Calculated properties

We ran ωB97M-V//ωB97X-D3(BJ) on the reaction C6F14(g) + e⁻ → CF3CF2CF2CF2CF2CF2(g) + F⁻(g) (parent molecule: perfluorohexane) (remark: not checked against measurements) and found that its 0 K thermochemical threshold energy is 1.98 eV. We ran B2GP-PLYP-D3(BJ)//ωB97X-D3(BJ) on the gas-phase dissociative ionization e⁻ + SiFCl2Br → SiCl2Br + F⁺ + 2 e⁻ (remark: not checked against measurements) and found that its 0 K thermochemical threshold energy is 23.83 eV. When the gas-phase dissociative electron attachment e⁻ + GeCl3(NHtBu) → GeCl2(NHtBu) + Cl⁻ is calculated with PBE0-D3(BJ)//ωB97X-D3(BJ) (remark: not checked against measurements), the 0 K thermochemical threshold energy is 0.25 eV. When the appearance of F⁺ from gaseous C2HF under electron impact (co-products: C2H + 2 e⁻) (parent molecule: fluoroacetylene) is calculated with ωB97M-V//ωB97X-D3(BJ), the 0 K thermochemical threshold energy is 23.18 eV. We ran PBE0-D3(BJ)//ωB97X-D3(BJ) on the gas-phase dissociative electron attachment e⁻ + MoO2Cl(NEtMe) → MoO2(NEtMe)⁻ + Cl (remark: not checked against measurements) and found that its 0 K thermochemical threshold energy is 2.92 eV. We ran PBE0-D3(BJ)//ωB97X-D3(BJ) on the gas-phase ion-pair formation e⁻ + SiCl2(OiPr) → SiCl(OiPr)⁺ + Cl⁻ + e⁻ (remark: not checked against measurements) and found that its 0 K thermochemical threshold energy is 8.06 eV. We ran CCSD(T)//ωB97X-D3(BJ) on the gas-phase dissociative electron attachment e⁻ + B(tBu)Cl2 → BCl2 + tBu⁻ (remark: not checked against measurements) and found that its 0 K thermochemical threshold energy is 4.19 eV. When the gas-phase dissociative ionization e⁻ + HfCl3(NEtMe) → HfCl3 + NEtMe⁺ (rearranged) + 2 e⁻ is calculated with ωB97M-V//ωB97X-D3(BJ) (remark: not checked against measurements), the 0 K thermochemical threshold energy is 9.41 eV.